DFT results

compound; case; method; remark; result
Ge(111) with top-site H termination (one H per top Ge atom) and 0.8 Br per nm² substituted for H; reaction H(surface) + HBr(g) → Br(surface) + H2(g), 1.25 nm² surface cell; r2SCAN+rVV10; this method missed its lab check on metals; mean ΔE_rxn from zero up to this coverage -0.94 eV
F-covered Si(111) at 3.9 F atoms/nm², starting from the clean (2×2) reconstruction with adatoms and rest atoms; reaction 1/2 F2(g) → F(surface), 1.53 nm² surface cell; HSE06//r2SCAN+rVV10; r2SCAN+rVV10 missed its lab check on metals; "mean ΔE_rxn from zero up to this coverage -4.82 eV; average reaction energy from 2.6 per nm² to this coverage -4.64 eV"
ZrN(100) surface carrying 28.6 adsorbed fluorine atoms per nm², with no adsorbates beforehand; reaction HF(g) → F(surface) + 1/2 H2(g), 0.84 nm² surface cell; RPBE//r2SCAN+rVV10; "not checked against measurements; a rebuilt layer, which a real surface needn't reach; its electronic state is in doubt; the slab may be too thin"; mean ΔE_rxn from zero up to this coverage -1.15 eV